transition-state theory on r²SCAN-D4//PBE0-D3(BJ) gives the gas-phase reaction ZrCl3(NHiPr) → ZrCl3(NH2) + propene (remark: not checked against measurements) a log10 of the high-pressure rate constant in s⁻¹ (200 °C) of -15.3, a log10 of the high-pressure rate constant in s⁻¹ (300 °C) of -10.1 and a log10 of the high-pressure rate constant in s⁻¹ (400 °C) of -6.5.
transition-state theory on PBE0-D3(BJ) predicts that the gas-phase reaction GaH2(NHtBu) → GaH2(NH2) + Me2C=CH2 (remark: not checked against measurements) has a log10 of the high-pressure rate constant in s⁻¹ (200 °C) of -19.0, a log10 of the high-pressure rate constant in s⁻¹ (300 °C) of -13.3 and a log10 of the high-pressure rate constant in s⁻¹ (400 °C) of -9.3.
transition-state theory on ωB97M(2)//PBE0-D3(BJ) predicts that the gas-phase reaction BCl2(NEtMe) → BCl2(NHMe) + C2H4 (remark: not checked against measurements) has a log10 of the high-pressure rate constant in s⁻¹ (200 °C) of -24.9, a log10 of the high-pressure rate constant in s⁻¹ (300 °C) of -18.0 and a log10 of the high-pressure rate constant in s⁻¹ (400 °C) of -13.2.
transition-state theory on CCSD(T)//PBE0-D3(BJ) predicts that the gas-phase reaction AsH2(OiPr) → AsH3 + Me2CO (remark: not checked against measurements) has a log10 of the high-pressure rate constant in s⁻¹ (200 °C) of -17.5, a log10 of the high-pressure rate constant in s⁻¹ (300 °C) of -12.1 and a log10 of the high-pressure rate constant in s⁻¹ (400 °C) of -8.3.
transition-state theory on r²SCAN-D4//PBE0-D3(BJ) predicts that the gas-phase reaction In(OtBu)3 → In(OH)(OtBu)2 + Me2C=CH2 (remark: not checked against measurements) has a log10 of the high-pressure rate constant in s⁻¹ (200 °C) of -10.1, a log10 of the high-pressure rate constant in s⁻¹ (300 °C) of -5.7 and a log10 of the high-pressure rate constant in s⁻¹ (400 °C) of -2.7.
transition-state theory on r²SCAN-D4//PBE0-D3(BJ) predicts that the gas-phase reaction BH2(NiPr2) → BH3 + iPrN=CMe2 (remark: not checked against measurements; the saddle lies below the separated products) has a log10 of the high-pressure rate constant in s⁻¹ (200 °C) of -6.1, a log10 of the high-pressure rate constant in s⁻¹ (300 °C) of -2.3 and a log10 of the high-pressure rate constant in s⁻¹ (400 °C) of 0.1.
transition-state theory on ωB97M-V//PBE0-D3(BJ) predicts that the gas-phase reaction InMe2(tBu) → InHMe2 + Me2C=CH2 (remark: not checked against measurements) has a log10 of the high-pressure rate constant in s⁻¹ (200 °C) of -5.6, a log10 of the high-pressure rate constant in s⁻¹ (300 °C) of -2.5 and a log10 of the high-pressure rate constant in s⁻¹ (400 °C) of -0.3.
transition-state theory on PBE0-D3(BJ) predicts that the gas-phase reaction MoO(NMe2)4 → Mo(O)H(NMe2)3 + MeN=CH2 (remark: not checked against measurements) has a log10 of the high-pressure rate constant in s⁻¹ (200 °C) of -8.2, a log10 of the high-pressure rate constant in s⁻¹ (300 °C) of -4.6 and a log10 of the high-pressure rate constant in s⁻¹ (400 °C) of -2.0.
transition-state theory on ωB97M-V//PBE0-D3(BJ) gives the gas-phase reaction Sr(NEt2)2 → SrH(NEt2) + EtN=CHMe (remark: not checked against measurements; the saddle lies below the separated products) a log10 of the high-pressure rate constant in s⁻¹ (200 °C) of 3.2, a log10 of the high-pressure rate constant in s⁻¹ (300 °C) of 5.2 and a log10 of the high-pressure rate constant in s⁻¹ (400 °C) of 6.4.
transition-state theory on CCSD(T)//PBE0-D3(BJ) predicts that the gas-phase reaction TaF4(OiPr) → TaF4(OH) + propene (remark: not checked against measurements) has a log10 of the high-pressure rate constant in s⁻¹ (200 °C) of -7.6, a log10 of the high-pressure rate constant in s⁻¹ (300 °C) of -3.9 and a log10 of the high-pressure rate constant in s⁻¹ (400 °C) of -1.4.
transition-state theory on ωB97M-V//PBE0-D3(BJ) gives the gas-phase reaction Y(OiPr)3 → Y(OH)(OiPr)2 + propene (remark: not checked against measurements) a log10 of the high-pressure rate constant in s⁻¹ (200 °C) of -17.8, a log10 of the high-pressure rate constant in s⁻¹ (300 °C) of -12.4 and a log10 of the high-pressure rate constant in s⁻¹ (400 °C) of -8.5.
transition-state theory on ωB97M-V//PBE0-D3(BJ) predicts that the gas-phase reaction Ge(vinyl)Cl3 → GeHCl3 + C2H2 (remark: not checked against measurements) has a log10 of the high-pressure rate constant in s⁻¹ (200 °C) of -31.5, a log10 of the high-pressure rate constant in s⁻¹ (300 °C) of -23.6 and a log10 of the high-pressure rate constant in s⁻¹ (400 °C) of -18.1.